DFT results

CuPt2Y(100) (space group I4/mmm), film thickness 10.2 Å by LDA -> work function 4.09 eV
Zr4Sn2CN (space group P-3m1), (11-20) surface, 6.6 Å film by PBEsol -> work function 3.47 eV
MoTa3(101) (space group P4/nmm), film thickness 9.4 Å by LDA -> work function 3.54 eV
In4Sc5Zr(110) (space group P4/mmm), film thickness 4.6 Å by HSE06 -> work function 3.68 eV
AgCaPdSi2, (100)-oriented film, thickness ~10 Å, Au replacing the outermost Ag atoms by PBEsol -> work function 4.24 eV
Ag2Al2Cu3(001) (space group C2/m), film thickness 13.8 Å by PBEsol -> work function 4.38 eV
SeTa2, neutral Ta vacancy (V_{Ta}) (13-fold site) in a sheet, supercell of 54 atoms by optB88-vdW (remark: doubtful) -> work function 4.12 eV
CrIr(100) (space group Cmmm), film thickness 11.4 Å by r²SCAN+rVV10 (remark: doubtful: the run may have ended in a false, metastable or unconverged electronic or spin state) -> work function 4.29 eV
Cr3Pd2 (space group I4/mmm), (110) surface, 7.8 Å film by PBEsol (remark: doubtful: the cells may be in different spin or electronic states, so their differences needn't come from the stated change) -> work function 4.90 eV
BiCoZr3(100) (space group P21/m), film thickness 13.5 Å by HSEsol -> work function 3.77 eV
Co3Cu, (11-20)-oriented film, approx. thickness: 7 Å, orientation: {110} (parent cubic basis), substitution: Pd for outermost Cu by HSE06 -> work function 4.34 eV
Ir(311), film thickness 6.9 Å by HSE03 -> work function 5.25 eV; vs observed: Ir (fcc, Fm-3m): work function = 5.27 eV